Computed values

Task: estimate the r2SCAN+rVV10 result for NaErTi₂O₆ (Pmc2₁, orthorhombic) (remark: without LO-TO splitting).
Answer: highest optical phonon frequency at Γ 825 cm-1

Q: What does DFT-r2SCAN give for Ti3Zn2Al2 (Cmmm)?
A: The volume per atom is 15.5 Å³ per atom.

Q: What does BSE on r2SCAN give for monoclinic dinitrogen tetraoxide?
A: The O K-edge XLD is 6.61 Mb and the E_CBM − E_peak for the first O K-edge XANES peak (BSE) is 5.4 eV.

Task: estimate the rev-vdW-DF2 result for calcite-type zinc(II) carbonate.
Answer: net magnetic moment μ 0.00 μB per atom

Task: estimate the perturbation theory (r2SCAN) result for GaAlN2 (Pna21) (temperature: 600, bands: hse06, carriers: holes, doping: 19).
Answer: electronic relative permittivity εel provided to AMSET 4.8

Task: estimate the DFT-r2SCAN result for FeIr (P-6m2).
Answer: shear modulus 124 GPa and modulus of elasticity in tension 320 GPa

Q: What does DFT-r2SCAN give for V₃AlC₂ (P6₃/mmc, hexagonal)?
A: The theoretical density is 5.19 g cm⁻³, the decomposition energy (negative if stable) is 4 meV per atom, the cohesive energy Ec is 6.08 eV atom⁻¹ and the D(EF) is 0.49 per eV per atom.

Task: estimate the r2SCAN, from the Fermi surface result for Sc₃Ge (P4₂/n, tetragonal).
Answer: average Drude plasma frequency 1.29 eV

Task: estimate the DFT-r2SCAN result for Mn₆AlSi (C2/m, monoclinic) (wavelength: 633, thickness: 10).
Answer: volume-normalized absorption cross-section of a small spherical particle in water, averaged over λ = 400–700 nm 13.6 μm² per μm³, volume-normalized absorption cross-section of a small spherical particle in water, averaged over λ = 700–1350 nm 4.2 μm² per μm³ and avg. imaginary dielectric constant from band-to-band transitions (800–2500 nm) 39.8

Task: estimate the r2SCAN+rVV10 result for the (011) surface of CsBeF3 (Pnma).
Answer: surface energy per unit area 0.32 J m-2

Task: estimate the DFT-r2SCAN result for NbMo₅ (Cmmm, orthorhombic).
Answer: volume per atom 16.0 Å³ per atom

Task: estimate the DFT-r2SCAN result for LuTiO₃F (C2/m, monoclinic) (spin-restricted).
Answer: E_f -3.71 eV atom⁻¹

Task: estimate the DFT-r2SCAN result for Pr3O4I (Cmcm).
Answer: ε(0) 12.0

Q: What does optB86b-vdW give for nitrosyl bromide (NOBr) (Pnma, orthorhombic)?
A: The volume per atom is 20.5 Å³ per atom.

Q: What does PBE0 give for BaCaDy4O8 (Pmc21)?
A: The theoretical density is 7.68 g cm⁻³ and the decomposition energy (negative if stable) is 44 meV per atom.

Task: estimate the HSE06, of the electrons alone, at long wavelengths result for Tl4V2O7 (P-3m1).
Answer: birefringence magnitude 0.148 and refractive index 2.129

Q: What does DFT-r2SCAN give for the (150) surface of LiSrTl4 (Cmcm)?
A: The surface energy per unit area is 0.49 J m-2.

Task: estimate the r2SCAN+rVV10 result for CaBi₃O₆ (R-3, rhombohedral).
Answer: net magnetic moment μ 0.00 μB per atom

Q: What does DFT-r2SCAN give for karrooite (MgTi2O5) (Cmcm)?
A: The κ_lat along the a axis at 300 K from the phonon Boltzmann equation in r2SCAN is 10.82 W/m-K, the κL along b at 300 K (r2SCAN, phonon BTE) is 9.22 W/m-K, the c-axis lattice thermal conductivity at 300 K from the Boltzmann transport equation with r2SCAN is 9.61 W/m-K, the cutoff MFP giving half of the total lattice thermal conductivity at 300 K by the BTE with the r2SCAN meta-GGA is 67.7 nm, the lattice contribution to the thermal conductivity at 300 K (directional average, single isotope per element, r2SCAN + BTE) is 9.92 W/m-K and the relative weight of four-phonon processes in the scattering of heat-conducting phonons at 300 K (r2SCAN Boltzmann transport) is 7.6 %.

Task: estimate the DFT-r2SCAN result for GaMo₄S₈ (F-43m, cubic).
Answer: calculated smallest direct gap 0.26 eV

Q: What does phonons alone in r2SCAN, at 300 K give for cubic Laves phase LaRh₂?
A: The electronic mean free path ℓ at T = 300 K from r²SCAN, with any spin–orbit coupling correction included is 7.0 nm and the intrinsic (phonon-limited) resistivity ρ at 300 K is 27.37 uOhm cm.

Task: estimate the DFT-HSE06 result for Sr₂La₂MgZr₃O₁₂ (P1, triclinic).
Answer: calculated smallest direct gap 5.31 eV

Task: estimate the DFT-HSE06 result for Ba₂GeTe₂Se₂ (P2₁/m, monoclinic).
Answer: calculated bandgap energy 1.55 eV

Task: estimate the r2SCAN with the gap of HSE06, with independent particles result for CoAsS (Pmn21).
Answer: Im(ñ) of the film at 248 nm 2.78 and n_film(248 nm) 2.84